{"compound": "Bi3AlO6", "space_group": "R3", "method": "HSE06 hybrid DFT", "computed smallest direct gap [eV]": 3.561}